Computed values

| crystal | symmetry | method | result |
|---|---|---|---|
| tetragonal Tl2SnTe5 (thallium tin telluride) | I4/mcm | r²SCAN+rVV10 | mean Bader basin volume V_Bader of Tl 29.9 Å3; mean Bader basin volume V_Bader of Sn 23.4 Å3; mean Bader basin volume V_Bader of Te 36.8 Å3 |
| Sc2RuSi2 | C2/m | r²SCAN | elastic constant C11 209 GPa; elastic constant C12 87.9 GPa; elastic constant C13 69.5 GPa; elastic constant C22 225 GPa; elastic constant C23 85.2 GPa; elastic constant C33 244 GPa |
| orthorhombic intermetallic ScFeAl4 | Pmma | r²SCAN | formation energy -0.3 eV atom⁻¹ |
| tetragonal intermetallic ScIr2Al | P4/mmm | r²SCAN | mean Bader basin volume V_Bader of Sc 8.7 Å3; mean Bader basin volume V_Bader of Ir 22.9 Å3; mean Bader basin volume V_Bader of Al 5.2 Å3 |